First-principles data

[r2SCAN meta-GGA] fluorite-type CoSi2 (Fm-3m), -1.5% biaxial strain in the (111) plane: unit cell dimension a = 5.282 Å, ρ_calc = 5.190 g cm⁻³, mean nearest-neighbour distance = 2.282 Å, minimum distance from Co to its nearest neighbors = 2.282 Å, longest Co bond length in the first coordination shell = 2.304 Å, lattice strain perpendicular to the (111) planes = 1.231 %; vs lab value: unstrained CoSi2 (cubic, Fm-3m): density 4.94 g/cm³ (theoretical density); unstrained CoSi2 (fluorite, Fm-3m): a = 5.36 Å (298 K)